First-principles data

Within HSE06, Ca substituting for Ti in ramsdellite TiO2 [Pnma] (6.25% Ca) (remark: doubtful) is found to have a M_tot per cell of 1.999 Bohr magnetons.
Within r2SCAN, Ru substituting for Co in CoPtNi2Al2 [P4mm] (1 in 4) (remark: doubtful) is found to have a M_tot per cell of 6.318 Bohr magnetons.
Within HSEsol, a neutral Mn-site vacancy (V_{Mn}) (site 3 of 5) in quadruple perovskite BiMn₇O₁₂ [No. 8] (40-atom supercell) is found to have a M_tot per cell of 49 Bohr magnetons and a maximum site-projected spin moment of 3.648 Bohr magnetons.
Within WC, P substituting for O (3-fold site) in Hf3TiO8 [P-43m] (1 in 16) is found to have a M_tot per cell of 1 Bohr magnetons and a maximum site-projected spin moment of 0.442 Bohr magnetons.
An Ag substitutional on vanadium (Ag_{V}) in L12 VPd₃ (1 out of 8) was studied in r2SCAN (remark: doubtful), where its M_tot per cell equals 9.05 Bohr magnetons.
A substitutional Ga dopant (Ga_{Co}) in hcp cobalt metal [No. 194] (1 out of 36) was studied in SOGGA (remark: doubtful), where its M_tot per cell equals 55.12 Bohr magnetons.
Within r2SCAN+rVV10, a vanadium substitutional on Mo in alpha-molybdic oxide [No. 62] (x_V = 25%) is found to have a M_tot per cell of 1 Bohr magnetons and a maximum site-projected spin moment of 0.556 Bohr magnetons.
A neutral I vacancy (site 1 of 3) in Sc2I3 [C2/m] (30-atom cell) was studied in r2SCAN+D3(BJ), where its M_tot per cell equals 1 Bohr magnetons and its maximum site-projected spin moment equals 0.256 Bohr magnetons.
A Ra substitutional on La (Ra_{La}) in LiLa₂FeO₆ (lithium lanthanum iron oxide) [No. 148] (1 out of 8) was studied in PBEsol (remark: not the ground state), where its M_tot per cell equals 13 Bohr magnetons and its maximum site-projected spin moment equals 2.204 Bohr magnetons.
A Fe substitutional on Ge (Fe_{Ge}) in GeCu₂O₄ [No. 15] (1 out of 4) was studied in r2SCAN, where its M_tot per cell equals 4 Bohr magnetons and its maximum site-projected spin moment equals 3.463 Bohr magnetons.
Within optPBE-vdW, a Mo substitutional on Nb (Mo_{Nb}) in wolframite-type gallium orthoniobate (1 out of 8) is found to have a M_tot per cell of 0.998 Bohr magnetons and a maximum site-projected spin moment of 0.734 Bohr magnetons.
Se substituting for I in Cs2ScTlI6 [R-3] (1 in 18) was studied in HLE17 (remark: doubtful: the moment doesn't fit the electron count, so bands are partly filled on this k-mesh), where its M_tot per cell equals 1.109 Bohr magnetons and its maximum site-projected spin moment equals 0.435 Bohr magnetons.
A H substitutional on O (H_{O}) in magnesium aluminum oxide (MgAl₂O₄) [No. 141] (1 out of 16) was studied in TASK, where its M_tot per cell equals 0.996 Bohr magnetons and its maximum site-projected spin moment equals 0.119 Bohr magnetons.
Within PBEsol, a Mg substitutional on Ag (Mg_{Ag}) in silver(I) dicyanamide (AgC₂N₃) [No. 62] (1 out of 8) (remark: doubtful: the cell isn't fully relaxed) is found to have a M_tot per cell of 1 Bohr magnetons and a maximum site-projected spin moment of 0.075 Bohr magnetons.
Within WC, a neutral P-site vacancy (V_{P}) (next to 4 In) in In₃GaP₃As [No. 156] (32-atom supercell) (remark: doubtful) is found to have a M_tot per cell of 0.374 Bohr magnetons and a maximum site-projected spin moment of 0.051 Bohr magnetons.
Within r2SCAN+D3(BJ), a Sb substitutional on Te (Sb_{Te}) in Cu₂Al₂S₃Te [No. 5] (1 out of 4) is found to have a M_tot per cell of 1 Bohr magnetons and a maximum site-projected spin moment of 0.199 Bohr magnetons.
Within HISS, a Te substitutional on Br (Te_{Br}) in WCl₃Br [No. 12] (1 out of 6) (remark: doubtful) is found to have a M_tot per cell of 1 Bohr magnetons.
Within r2SCAN, Re substituting for Sn in Sr2PbO4-type Cd2SnO4 (1 in 4) is found to have a M_tot per cell of 2.938 Bohr magnetons.
Within rVV10, an As substitutional on Te (As_{Te}) in WMo₂S₅Te [No. 156] (1 out of 7) (remark: doubtful: the moment doesn't fit the electron count, so bands are partly filled on this k-mesh) is found to have a M_tot per cell of 0.550 Bohr magnetons and a maximum site-projected spin moment of 0.035 Bohr magnetons.
An Al substitutional on Sn (Al_{Sn}) in SnZrCl₆ (tin zirconium chloride) [No. 148] (1 out of 4) was studied in LDA (remark: doubtful), where its M_tot per cell equals 0.003 Bohr magnetons and its maximum site-projected spin moment equals 0.000 Bohr magnetons.
An O substitutional on F (O_{F}) in Cs₂KCuF₆ double perovskite (1 out of 24) was studied in PBE0-1/3, where its M_tot per cell equals 9 Bohr magnetons and its maximum site-projected spin moment equals 1.371 Bohr magnetons.
A S substitutional on Cl (S_{Cl}) in CsO₃Cl [No. 160] (1 out of 7) was studied in r2SCAN, where its M_tot per cell equals 1 Bohr magnetons and its maximum site-projected spin moment equals 0.223 Bohr magnetons.
Within r2SCAN, a N substitutional on O (N_{O}) (site 3 of 8) in Ti₃SeO₈ [No. 1] (1 out of 24) is found to have a M_tot per cell of 1 Bohr magnetons and a maximum site-projected spin moment of 0.658 Bohr magnetons.
A Sb substitutional on Te (Sb_{Te}) (site 6 of 7) in Mg₂Cd₅Te₇ (magnesium cadmium telluride) [No. 160] (1 out of 21) was studied in r2SCAN+D4 (remark: doubtful: the moment doesn't fit the electron count, so bands are partly filled on this k-mesh), where its M_tot per cell equals 0.511 Bohr magnetons and its maximum site-projected spin moment equals 0.113 Bohr magnetons.
Within TM, a neutral P-site vacancy (V_{P}) in CsKCd₂P₂ (cesium potassium cadmium phosphide) [No. 164] (24-atom supercell) (remark: doubtful) is found to have a M_tot per cell of 0.498 Bohr magnetons and a maximum site-projected spin moment of 0.030 Bohr magnetons.
A S substitutional on As (S_{As}) in Li₄SrAs₂ (lithium strontium arsenide) [No. 166] (1 out of 14) was studied in optB88-vdW (remark: doubtful), where its M_tot per cell equals 0.249 Bohr magnetons and its maximum site-projected spin moment equals 0.005 Bohr magnetons.
Within PBEsol+U, a Lu substitutional on Hf (Lu_{Hf}) in Ba₃Hf₂O₇ (barium hafnium oxide) [No. 139] (1 out of 4) (remark: doubtful: the moment doesn't fit the electron count, so bands are partly filled on this k-mesh) is found to have a M_tot per cell of 0.571 Bohr magnetons and a maximum site-projected spin moment of 0.138 Bohr magnetons.
Within mBJ, an Au substitutional on Mg (Au_{Mg}) in dimagnesium tricarbide (Mg₂C₃) [No. 58] (1 out of 12) is found to have a M_tot per cell of 1 Bohr magnetons and a maximum site-projected spin moment of 0.142 Bohr magnetons.
Within r2SCAN, a Si substitutional on P (Si_{P}) (4-fold site) in RbZn₄P₃ (rubidium zinc phosphide) [No. 166] (1 out of 12) (remark: doubtful: the moment doesn't fit the electron count, so bands are partly filled on this k-mesh) is found to have a M_tot per cell of 0.556 Bohr magnetons and a maximum site-projected spin moment of 0.107 Bohr magnetons.
Within r2SCAN, a Sn substitutional on P (Sn_{P}) in lithium zinc orthophosphate (LiZnPO₄) [No. 82] (1 out of 5) is found to have a M_tot per cell of 1 Bohr magnetons and a maximum site-projected spin moment of 0.179 Bohr magnetons.
Within TM, P substituting for O in AcOH [R-3m] (1 in 8) is found to have a M_tot per cell of 1 Bohr magnetons.
Within r2SCAN+D4, a neutral F-site vacancy (V_{F}) in KBPO₄F [No. 9] (48-atom supercell) is found to have a M_tot per cell of 1 Bohr magnetons and a maximum site-projected spin moment of 0.189 Bohr magnetons.